Calculated properties

## Nb3Cu2 intermetallic (space group I4/mmm, #139), (110) slab, 6.9 Å slab
r²SCAN results
nearest-neighbor distance averaged over all atoms: 2.637 angstrom
slab thickness between the outermost nuclei: 4.667 angstrom
minimum atomic pair distance r_min: 2.536 angstrom

## EuAuAs (europium gold arsenide) (space group P6_3/mmc, #194), (11-20) slab, 4.4 Å slab
GGA-PBEsol results
nearest-neighbor distance averaged over all atoms: 2.702 angstrom
slab thickness between the outermost nuclei: 2.307 angstrom
minimum atomic pair distance r_min: 2.556 angstrom

## Pb2CdSe2Te (space group Immm), (010) surface, 9.1 Å film
r²SCAN results
nearest-neighbor distance averaged over all atoms: 2.937 angstrom
slab thickness between the outermost nuclei: 6.198 angstrom
minimum atomic pair distance r_min: 2.892 angstrom

## Y5PtSe4 (space group I4/mmm), (100) surface, 4.0 Å film
r²SCAN results
nearest-neighbor distance averaged over all atoms: 2.749 angstrom
slab thickness between the outermost nuclei: 2.539 angstrom
minimum atomic pair distance r_min: 2.645 angstrom

## TiCo2Sn intermetallic (space group P4/mmm, #123), (110) slab, 4.3 Å slab
GGA-PBEsol results
nearest-neighbor distance averaged over all atoms: 2.392 angstrom
slab thickness between the outermost nuclei: 2.881 angstrom
minimum atomic pair distance r_min: 2.307 angstrom

## bct Sn (space group I4/mmm), (001) surface, 21.9 Å film
GGA-PBEsol results
nearest-neighbor distance averaged over all atoms: 3.177 angstrom
slab thickness between the outermost nuclei: 19.77 angstrom
minimum atomic pair distance r_min: 3.103 angstrom

## (010) Al4InAs3Sb2 surface (space group Imm2, #44), 6.3 Å slab
HSE results
nearest-neighbor distance averaged over all atoms: 2.538 angstrom
slab thickness between the outermost nuclei: 4.861 angstrom
minimum atomic pair distance r_min: 2.446 angstrom

## ScPd intermetallic, thin film exposing the (110) face, ca. 9 Å thick, outermost scandium exchanged for zirconium
GGA-PBEsol results
nearest-neighbor distance averaged over all atoms: 2.659 angstrom
thickness between the outermost atoms: 8.126 angstrom
nearest-neighbour separation between a substitutional atom and the host film: 2.613 angstrom

## BaSrMgPd (space group R3m), (11-20) surface, 6.9 Å film
r²SCAN results
nearest-neighbor distance averaged over all atoms: 2.919 angstrom
slab thickness between the outermost nuclei: 5.167 angstrom
minimum atomic pair distance r_min: 2.515 angstrom

## BiTe2Br4 (space group P-1, #2), 2D sheet, 2-layer
HSE06+D3 results
nearest-neighbor distance averaged over all atoms: 2.747 angstrom
thickness between the outermost atoms: 9.959 angstrom
mean spacing of neighbouring layers: 6.103 angstrom

## W2NbS5Te (space group Cm, #8), 2D sheet, layer number N = 1
r2SCAN+D3(BJ) results
nearest-neighbor distance averaged over all atoms: 2.446 angstrom
thickness between the outermost atoms: 3.538 angstrom
lattice parameter along the a axis: 3.300 angstrom
lattice parameter b: 17.07 angstrom

## Pt2TaSSe5 (space group Cm, #8), 2D sheet, layer number N = 1
r2SCAN+D3(BJ) results
nearest-neighbor distance averaged over all atoms: 2.465 angstrom
thickness between the outermost atoms: 3.466 angstrom
lattice parameter along the a axis: 3.595 angstrom
lattice parameter b: 18.29 angstrom

## TiRhZn intermetallic (space group P-3m1, #164), (11-20) slab, 4.3 Å slab
r²SCAN results
nearest-neighbor distance averaged over all atoms: 2.417 angstrom
slab thickness between the outermost nuclei: 2.272 angstrom
minimum atomic pair distance r_min: 2.312 angstrom

## Pt2Sn intermetallic (space group I4/mmm, #139), (100) slab, 5.9 Å slab
r²SCAN results
nearest-neighbor distance averaged over all atoms: 2.628 angstrom
slab thickness between the outermost nuclei: 4.383 angstrom
minimum atomic pair distance r_min: 2.595 angstrom

## 1T-TiS2 (space group P-3m1), sheet, 2 layers
r2SCAN+D3(BJ) results
nearest-neighbor distance averaged over all atoms: 2.417 angstrom
thickness between the outermost atoms: 8.548 angstrom
mean spacing of neighbouring layers: 5.731 angstrom

## ZrBi intermetallic (space group P4/nmm, #129), (001) slab, 18.8 Å slab
r²SCAN results
nearest-neighbor distance averaged over all atoms: 3.023 angstrom
slab thickness between the outermost nuclei: 17.04 angstrom
minimum atomic pair distance r_min: 3.010 angstrom